Task: estimate the LC-ωPBE-D3(BJ)/SMD//B3LYP-D4 with no outer waters result for the aqueous conversion of [Cu(N2H4)(H2O)5]²⁺ (octahedral, doublet, ligand bound by 1 amine N) to [Cu(N2H4)(H2O)3]²⁺ (square planar, doublet, ligand bound by 1 amine N) (balanced by liquid water; ligand, in any protonation state: hydrazine) (remark: not checked against measurements).
Answer: standard Gibbs energy change at 25 °C 12.0 kJ/mol

Task: estimate the ωB97M-V/SMD//B3LYP-D4 with no outer waters result for the aqueous conversion of [Fe(NH3)5(H2O)]²⁺ (octahedral, quintet) to [Fe(NH3)5]²⁺ (trigonal bipyramidal, quintet) (balanced by liquid water) (remark: not checked against measurements).
Answer: standard Gibbs energy change at 25 °C 7.7 kJ/mol

Q: What does r2SCAN-D4/SMD//B3LYP-D4 with no outer waters give for the aqueous conversion of [VO2Cl2]⁻ (tetrahedral, singlet) to [VO2Cl2(H2O)2]⁻ (octahedral, singlet) (balanced by liquid water) (remark: not checked against measurements)?
A: The standard Gibbs energy change at 25 °C is 34.3 kJ/mol.

Task: estimate the ωB97M-V/SMD//B3LYP-D4 with 12 explicit outer waters and a learned potential's vibrations result for the aqueous conversion of [SiO(C6H4O2)(OH)2]²⁻ (tetrahedral, singlet, ligand bound by 1 phenolic O) to [Si(C6H4O2)(OH)4]²⁻ (trigonal bipyramidal, singlet, ligand bound by 1 phenolic O) (balanced by liquid water; ligand, in any protonation state: catecholate) (remark: not checked against measurements; unsure by about 10 kJ/mol).
Answer: standard Gibbs energy change at 25 °C 27.0 kJ/mol